First-principles data

At the rev-vdW-DF2//r2SCAN+rVV10 level, H2 adsorbed on methylated amorphous SiO2 (a model of SiOCH), with 2.8 Si-CH3 and 1.4 OH per nm², carrying the product of O-H* + Mo(C6H6)2 → O-Mo(C6H6)(C6H6·H)* (1.45 nm² periodic slab model) (remark: not checked against measurements; one patch of a glass that a learned potential made; the slab may have a lower form) shows a molecular adsorption energy (negative if bound) of -0.07 eV.

According to rev-vdW-DF2//r2SCAN+rVV10, HfCl4 adsorbed on a full inhibitor layer of pinacolborane (bound by HBpin → BC6H12O2* + ½ H2; 2.7 per nm²) on bare Cu(111) (1.48 nm² cell) (remark: not checked against measurements) has a molecular adsorption energy (negative if bound) of -0.30 eV.

At the rev-vdW-DF2//r2SCAN+rVV10 level, tricarbonyl(1,3-cyclohexadiene)ruthenium adsorbed on a full inhibitor layer of 3-hexyne (bound by hexyne → C6H9* + ½ H2; 2.8 per nm²), less one molecule per cell, on clean (100) surface of TiN (1.78 nm² periodic slab model) (remark: not checked against measurements) shows a molecular adsorption energy (negative if bound) of -0.72 eV.

At the optB88-vdW//r2SCAN+rVV10 level, AlCl3 adsorbed on a full inhibitor layer of aniline (bound by aniline → C6H6N* + ½ H2; 2.7 per nm²), less one molecule per cell, on bare W(110) surface (1.48 nm² periodic slab model) (remark: not checked against measurements) shows a molecular adsorption energy (negative if bound) of -3.10 eV.

At the rev-vdW-DF2//r2SCAN+rVV10 level, tetrakis(dimethylamido)hafnium adsorbed on chlorinated (-111) surface of monoclinic HfO2 with terminal and bridging Cl coverages of 2.3 and 6.9 nm⁻², respectively (1.31 nm² periodic slab model) (remark: not checked against measurements; includes the strain of a crowded layer) shows a molecular adsorption energy (negative if bound) of -0.64 eV.

At the r2SCAN+rVV10 level, bis(ethylcyclopentadienyl)ruthenium adsorbed on a full inhibitor layer of FC6H4NH2 (bound by FC6H4NH2 → C6H5NF* + ½ H2; 2.5 per nm²) on bare Ru(0001) surface (1.57 nm² periodic slab model) (remark: not checked against measurements) shows a molecular adsorption energy (negative if bound) of -0.89 eV.

According to RPBE//r2SCAN+rVV10, H2O adsorbed on a full inhibitor layer of bis(dimethylamino)dimethylsilane (bound by SiMe2(NMe2)2 → SiC6H17N2* + ½ H2; 1.2 per nm²) on bare Pt(111) (1.67 nm² cell) (remark: r2SCAN+rVV10 missed its lab check on layers' densities and losses) has a molecular adsorption energy (negative if bound) of -0.13 eV.

At the r2SCAN+rVV10 level, tris(acetylacetonato)iridium adsorbed on amorphous Si3N4 with 4.3 NH2 and 4.3 NH per nm² (2.33 nm² cell) (remark: not checked against measurements; one patch of a glass that a learned potential made; the slab has a lower form) shows a molecular adsorption energy (negative if bound) of -1.07 eV.